First-principles data

NiTi(PO4)2 [R3] by r2SCAN+U -> electrons per atom (filled shells, Ni 3d) 8.2, band centre from the valence band top (filled shells, Ni 3d) -2.78 eV, electrons per atom (filled shells, Ti 3d) 1.9, band centre from the valence band top (filled shells, Ti 3d) -4.49 eV, electrons per atom (filled shells, P 3p) 1.0, band centre from the valence band top (filled shells, P 3p) -5.65 eV
Pb2PoS [R-3m, No. 166] by r2SCAN+rVV10 -> electrons per atom (filled shells, Pb 6s) 1.9, band centre from the valence band top (filled shells, Pb 6s) -7.63 eV, electrons per atom (filled shells, Pb 6p) 1.7, electrons per atom (filled shells, Po 6p) 4.3, band centre from the valence band top (filled shells, Po 6p) -1.84 eV, electrons per atom (filled shells, S 3p) 4.6
BaGeB2Se6 [P1] by r2SCAN -> electrons per atom (filled shells, Se 4p) 4.4, band centre from the valence band top (filled shells, Se 4p) -2.48 eV
WOBr4 [I4, No. 79] by r2SCAN+rVV10 -> electrons per atom (filled shells, W 5d) 3.7, band centre from the valence band top (filled shells, W 5d) -3.85 eV, electrons per atom (filled shells, O 2p) 4.7, band centre from the valence band top (filled shells, O 2p) -4.51 eV, electrons per atom (filled shells, Br 4p) 5.2, band centre from the valence band top (filled shells, Br 4p) -1.60 eV
Y4GaSe2S [P2/m, No. 10] by r2SCAN -> electrons per atom (filled shells, Y 4d) 2.0, electrons per atom (filled shells, Ga 4s) 1.2, band centre from the Fermi level (filled shells, Ga 4s) -6.20 eV, electrons per atom (filled shells, Ga 4p) 2.5, band centre from the Fermi level (filled shells, Ga 4p) -1.31 eV, electrons per atom (filled shells, Se 4p) 4.6
CeEuP2 [R-3m, No. 166] by r2SCAN+rVV10 -> electrons per atom (filled shells, P 3p) 3.7, band centre from the Fermi level (filled shells, P 3p) -1.91 eV
BaSr2Ni [Cmcm, No. 63] by r2SCAN+rVV10 -> electrons per atom (filled shells, Ba 5p) 6.0, band centre from the Fermi level (filled shells, Ba 5p) -14.07 eV, electrons per atom (filled shells, Ni 3d) 9.2, band centre from the Fermi level (filled shells, Ni 3d) -1.28 eV
Bi2MoO6 [Pbca, No. 61] by r2SCAN -> electrons per atom (filled shells, Bi 6s) 1.8, band centre from the valence band top (filled shells, Bi 6s) -7.92 eV, electrons per atom (filled shells, Bi 6p) 1.3, band centre from the valence band top (filled shells, Bi 6p) -3.33 eV, electrons per atom (filled shells, Mo 4d) 3.3, band centre from the valence band top (filled shells, Mo 4d) -4.38 eV